First-principles data

[r2SCAN] VAgMgO4 (space group I-4): ΔEf = -2.2 eV per atom
[HSE06] BiAu6In3Sb2 (space group P1): ΔEf = -0.1 eV per atom